Computed values

Crystal & System & Method & Remark & ΔE for filling V_O with ½Cl$_{2}$ (q = 0 → +1, E$_{F}$ = E$_{CBM}$, negative if favorable) [eV] & ΔE for filling V_O with ½Cl$_{2}$ (q = +2 → +1, E$_{F}$ = E$_{CBM}$, negative if favorable) [eV] \\
\hline
substitutional Cl at the O site in low-density amorphous InGaZnO$_{4}$ (ρ = 4.75 g/cm³) & parent site O, CN = 3: Zn (2.06 Å), In (2.07 Å), In (2.09 Å) & HSE06 (relaxed in HSE06) & a learned potential made the glass; not checked against measurements; one site in one model & -1.35 & -2.65 \\